Computed values

Crystal	Symmetry	System	Method	Remark	Result	experiment
InSbSnS	R3m	(11-20) surface plane, 4.8 Å thick film	hybrid DFT (HSE06)	-	electron affinity 3.72 eV	-
CrFe3Sb4	P-3m1	(10-10) surface, 6.8 Å film	HSEsol	doubtful	work function 4.89 eV	-
3R-indium monoselenide	-	Se-site Nb (Nb_Se) (site 1 of 2), site fraction 1/14	DFT-LDA	-	net spin moment of the cell 1 μB; largest spin moment on one atom 0.725 μB	-
Ba2CrO3F	P4/nmm	-	DD-r2SCANH	-	calculated widest gap near the Fermi level 3.795 eV; calculated gap between filled and empty levels 3.795 eV; largest spin moment on one atom 2.831 μB	-
Ti2Pt3	Cmcm	(001) surface, 6.9 Å film	DFT (r2SCAN)	-	work function 4.44 eV	-
AgInSe2 (silver indium selenide)	R-3m	-	DFT (PBEsol)	-	formation energy -0.33 eV per atom	AgInSe2 (I-42d): formation enthalpy = -241.8 kJ/mol
RbMg4Sb3	P4/mmm	neutral Cu interstitial, 32-atom cell	DFT (PBEsol)	-	largest shift of a host atom 0.027 Å	-
ScRuNiSi2	I-4m2	-	SevenNet-0 (machine-learned potential)	without LO-TO splitting	highest zone-center phonon 466 cm⁻¹	-